Calculated properties

When the Si(2p) photoemission peak of CoNi3Si8 in Pm-3m (reference: silicon, in space group 227) is calculated with r2SCAN meta-GGA, the binding energy below the Fermi energy is 99.89 eV, the chemical shift of the core level is 1.10 eV, the core-level shift excluding final-state screening is 1.51 eV and the screening correction to the initial-state core-level shift is -0.41 eV.
We ran r2SCAN meta-GGA on the Zn(2p) photoemission peak of CoIrZn6 in Pmm2 (reference: zinc, in space group 194) and found that its binding energy below the Fermi energy is 1021.56 eV, its chemical shift of the core level is -0.24 eV, its core-level shift excluding final-state screening is -0.24 eV and its screening correction to the initial-state core-level shift is 0.01 eV.
We ran HSE06 hybrid DFT on the Ta(4f7/2) photoemission peak of Ta3SiN4 in Pm-3m and found that its binding energy below the Fermi energy is 23.89 eV.
We ran r2SCAN meta-GGA on the N 1s core level of TiV3N4 in Pm-3m (reference: TiN, in space group 225) and found that its binding energy below the Fermi energy is 396.87 eV, its chemical shift of the core level is -0.30 eV, its core-level shift excluding final-state screening is -0.20 eV and its screening correction to the initial-state core-level shift is -0.10 eV.
We ran r2SCAN meta-GGA on the P(2p) photoemission peak of antifluorite Ir2P (reference: CoP, in space group 62) and found that its binding energy below the Fermi energy is 130.64 eV, its chemical shift of the core level is 1.14 eV, its core-level shift excluding final-state screening is 0.59 eV and its screening correction to the initial-state core-level shift is 0.55 eV.
When the Ag(3d) photoemission peak of AgNi2CoF8 in Cmmm (reference: silver, in space group 225) is calculated with r2SCAN meta-GGA, the binding energy below the Fermi energy is 365.00 eV, the chemical shift of the core level is -3.30 eV, the core-level shift excluding final-state screening is -2.13 eV and the screening correction to the initial-state core-level shift is -1.17 eV.
When the Pt(4f7/2) photoemission peak of Sr2PtGe3 in Fmmm is calculated with HSE06 hybrid DFT, the binding energy below the Fermi energy is 70.28 eV.
We ran r2SCAN meta-GGA on the Ge(3d) photoemission peak of ordered TiGe1.5Si0.5 in C2221 (reference: germanium, in space group 227) and found that its binding energy below the Fermi energy is 28.72 eV, its chemical shift of the core level is -0.64 eV, its core-level shift excluding final-state screening is -0.31 eV and its screening correction to the initial-state core-level shift is -0.34 eV.
When the In(3d) photoemission peak of PtIn2 in Fm-3m (reference: indium, in space group 139) is calculated with r2SCAN meta-GGA, the binding energy below the Fermi energy is 443.76 eV, the chemical shift of the core level is -0.14 eV, the core-level shift excluding final-state screening is -0.24 eV and the screening correction to the initial-state core-level shift is 0.10 eV.
When the Ti(2p) photoemission peak of Ti3W in Fm-3m (reference: titanium, in space group 194) is calculated with r2SCAN meta-GGA, the binding energy below the Fermi energy is 453.38 eV, the chemical shift of the core level is -0.42 eV, the core-level shift excluding final-state screening is -0.63 eV and the screening correction to the initial-state core-level shift is 0.22 eV.
When the O(1s) photoemission peak of Ag6GeO4(SO4) in I41/amd (reference: IrO2, in space group 136) is calculated with r2SCAN meta-GGA, the binding energy below the Fermi energy is 530.09 eV, the chemical shift of the core level is 0.09 eV, the core-level shift excluding final-state screening is -1.22 eV and the screening correction to the initial-state core-level shift is 1.31 eV.
When the Zr(3d) photoemission peak of MnP-type ZrTe in Pnma (reference: zirconium, in space group 194) is calculated with r2SCAN meta-GGA, the binding energy below the Fermi energy is 179.44 eV, the chemical shift of the core level is 0.64 eV, the core-level shift excluding final-state screening is 0.80 eV and the screening correction to the initial-state core-level shift is -0.15 eV.
We ran r2SCAN meta-GGA on the Si(2p) photoemission peak of Y2Mo3Si4 in P21/c (reference: silicon, in space group 227) and found that its binding energy below the Fermi energy is 98.66 eV, its chemical shift of the core level is -0.13 eV, its core-level shift excluding final-state screening is 0.13 eV and its screening correction to the initial-state core-level shift is -0.26 eV.
We ran HSE06 hybrid DFT on the Zr 3d5/2 core level of AlB2-type ZrB2 in P6/mmm and found that its binding energy below the Fermi energy is 178.23 eV.
We ran r2SCAN meta-GGA on the Cu(2p) photoemission peak of stannite Cu2HgSnS4 (reference: copper, in space group 225) and found that its binding energy below the Fermi energy is 932.10 eV, its chemical shift of the core level is -0.60 eV, its core-level shift excluding final-state screening is -1.23 eV and its screening correction to the initial-state core-level shift is 0.64 eV.
When the C(1s) photoemission peak of Ta4CN3 in Pm-3m (reference: graphite, in space group 194) is calculated with r2SCAN meta-GGA, the binding energy below the Fermi energy is 283.20 eV, the chemical shift of the core level is -1.20 eV, the core-level shift excluding final-state screening is -0.04 eV and the screening correction to the initial-state core-level shift is -1.16 eV.
When the Y(3d) photoemission peak of YB6 in Pm-3m (reference: yttrium, in space group 194) is calculated with r2SCAN meta-GGA, the binding energy below the Fermi energy is 157.71 eV, the chemical shift of the core level is 1.91 eV, the core-level shift excluding final-state screening is 2.06 eV and the screening correction to the initial-state core-level shift is -0.15 eV.
We ran r2SCAN meta-GGA on the Sb(3d) photoemission peak of VSb2 in I4/mcm (reference: antimony, in space group 166) and found that its binding energy below the Fermi energy is 527.99 eV, its chemical shift of the core level is -0.21 eV, its core-level shift excluding final-state screening is -0.19 eV and its screening correction to the initial-state core-level shift is -0.01 eV.
We ran r2SCAN meta-GGA on the C(1s) photoemission peak of Y4C2Sb in Cmcm (reference: graphite, in space group 194) and found that its binding energy below the Fermi energy is 281.20 eV, its chemical shift of the core level is -3.20 eV, its core-level shift excluding final-state screening is -1.70 eV and its screening correction to the initial-state core-level shift is -1.49 eV.
When the Sr(3d) photoemission peak of SrAuBi2 in Cmcm (reference: strontium, in space group 225) is calculated with r2SCAN meta-GGA, the binding energy below the Fermi energy is 134.10 eV, the chemical shift of the core level is -0.10 eV, the core-level shift excluding final-state screening is -0.40 eV and the screening correction to the initial-state core-level shift is 0.30 eV.
We ran r2SCAN meta-GGA on the Pd(3d) photoemission peak of AuCu3-type LaPd3 (reference: palladium, in space group 225) and found that its binding energy below the Fermi energy is 335.91 eV, its chemical shift of the core level is 0.83 eV, its core-level shift excluding final-state screening is 0.06 eV and its screening correction to the initial-state core-level shift is 0.76 eV.
When the Mg(2p) photoemission peak of La6Mg23Sb in Fm-3m (reference: magnesium, in space group 194) is calculated with r2SCAN meta-GGA, the binding energy below the Fermi energy is 49.01 eV, the chemical shift of the core level is -0.49 eV, the core-level shift excluding final-state screening is -0.49 eV and the screening correction to the initial-state core-level shift is 0.01 eV.
When the Ga(2p) photoemission peak of Pt5Ga3 in Cmmm (reference: gallium, in space group 64) is calculated with r2SCAN meta-GGA, the binding energy below the Fermi energy is 1117.07 eV, the chemical shift of the core level is 0.67 eV, the core-level shift excluding final-state screening is 0.31 eV and the screening correction to the initial-state core-level shift is 0.36 eV.
When the Si(2p3/2) photoemission peak of CoNiSi4 in P4/mmm is calculated with HSE06 hybrid DFT (remark: The crystal has few states at the Fermi level, so the lifted electron may raise that level in the supercell, and the energy with it. In r2SCAN such crystals' lines lay up to 0.8 eV above those with the electron taken out), the binding energy below the Fermi energy is 99.86 eV.